First-principles data

We ran r2SCAN meta-GGA on strontium nickel antimonide (SrNi2Sb2) in I4/mmm and found that its crystal density is 7.00 g/cm3, its ΔE vs. competing phases is 13 meV atom⁻¹, its crystal binding energy relative to isolated atoms is 3.78 eV per atom and its electronic DOS g(EF) is 0.47 per eV per atom.
We ran r2SCAN+rVV10 on Y4GeS3 (01-18) in R-3m and found that its WF is 2.9 eV.
We ran r2SCAN+rVV10 on ordered Hg0.75Cd0.25Te in P-43m and found that its G is 13 GPa and its modulus of elasticity is 36 GPa.
When cubic perovskite SrTaO3 in Pm-3m is calculated with r2SCAN+rVV10, the K0 is 205 GPa.
We ran r2SCAN meta-GGA on 2H-AuAlO2 and found that its net magnetization is 0.0 Bohr magnetons per atom.
When iron beryllium boride (Fe2Be3B) in R-3m is calculated with r2SCAN meta-GGA, the formation energy from the elements is -0.2 eV per atom.
We ran r2SCAN+rVV10 on praseodymium indium sulfide (PrInS2) in R-3m and found that its crystal density is 4.80 g/cm3 and its ΔE vs. competing phases is 133 meV atom⁻¹.
When WSiO5 in C2/c is calculated with r2SCAN meta-GGA, the crystal density is 5.51 g/cm3, the ΔE vs. competing phases is 62 meV atom⁻¹ and the crystal binding energy relative to isolated atoms is 6.39 eV per atom.
When titanium niobium oxide (TiNb2O7) in P1 is calculated with HSE06 hybrid DFT, the computed bandgap energy is 3.6 eV.
We ran r2SCAN meta-GGA on an interstitial H atom in scandium hafnium nitride (Sc3HfN4) in Cmmm and found that its Eb of one added H atom is -1.60 eV, its change in cell volume induced by one extra hydrogen atom is 3.6 Å³ and its M_tot(host cell + one H atom) − M_tot(host cell) is 0.00 μ_B.
We ran an estimate of Ce³⁺'s light (r2SCAN+U ΔSCF and a learned potential's force constants) on orthorhombic LaYO3 in Pnma and found that its estimated ΔE_Stokes(Ce³⁺) is 0.34 eV and its estimated PL linewidth of each Ce(III) doublet component at T = 300 K is 230 meV.
We ran HSE06 hybrid DFT on thallous carbonate (Tl2CO3) in C2/m and found that its computed bandgap energy is 3.6 eV.
We ran r2SCAN+rVV10 on Ho3CBi (1 1 0) in Pm-3m and found that its specific surface energy is 1.2 J/m^2.
We ran r2SCAN meta-GGA on iron cobalt germanide (Fe5Co4Ge) in R-3m and found that its crystal density is 8.54 g/cm3, its ΔE vs. competing phases is 8 meV atom⁻¹, its crystal binding energy relative to isolated atoms is 4.78 eV per atom and its electronic DOS g(EF) is 0.23 per eV per atom.
When the (1 1 6) surface plane of zirconium iron silicide (ZrFe2Si2) in I4/mmm is calculated with r2SCAN meta-GGA, the specific surface energy is 2.0 J/m^2.
We ran r2SCANh on Ag16CdB15Se32 in I-4 and found that its mean atomic volume is 19 Å³ per atom.